Formula  Space group  Functional  Result
Mg2HfFeRh4  P4/mmm  r2SCAN  interband part of Im ε(ω) at a photon energy of 3 eV 16; interband part of Im ε(ω) at a photon energy of 5 eV 9.1
Mg2CuZn  Cmcm  r2SCAN  electric field gradient (EFG) Vzz at magnesium nuclei -0.68 ×10²¹ V/m²; η of the EFG at Mg 0.44; absolute value of the nuclear quadrupole coupling constant of magnesium 3.28 MHz; highest-frequency Mg NQR line 0.951 MHz; electric field gradient (EFG) Vzz at copper nuclei -3.69 ×10²¹ V/m²; η of the EFG at Cu 0.76
CaNi5  P6/mmm  r2SCAN  DOS(EF) 0.87 per eV per atom
Ti5InAl4  P4/mmm  r2SCAN  bare plasma frequency ωpl 4.18 eV; √⟨v_F²⟩ 3.74 ×10⁵ m/s; product of resistivity and mean free path 11.2 ×10⁻¹⁶ Ω m²; minimum plasma energy ħω_p 2.36 eV; maximum plasma frequency 4.84 eV; ρ0λ along the best axis 8.32 ×10⁻¹⁶ Ω m²
Y4NiRu3  I4/mmm  r2SCAN  dNN(Y–Ru) 2.93 Å; dNN(Y–Ni) 2.94 Å
RbY6C2Br12  P-1  r²SCAN+rVV10  electric field gradient (EFG) Vzz at rubidium nuclei -1.94 ×10²¹ V/m²; η of the EFG at Rb 0.34; absolute value of the nuclear quadrupole coupling constant of rubidium 6.27 MHz; highest-frequency Rb NQR line 3.20 MHz; electric field gradient (EFG) Vzz at carbon nuclei -1.79 ×10²¹ V/m²; η of the EFG at C 0.03
YAgGa2  Pnma  r2SCAN  n(Ga 4p) per atom summed over filled states 2.3; Ga 4p-band center vs. EF (occupied states) -3.50 eV
Sr2MgNi4Ge3  P-4m2  r2SCAN  reflectance at 450 nm 44 %; reflectance at 550 nm 54 %; reflectance at 633 nm 62 %; reflectance at 650 nm 62 %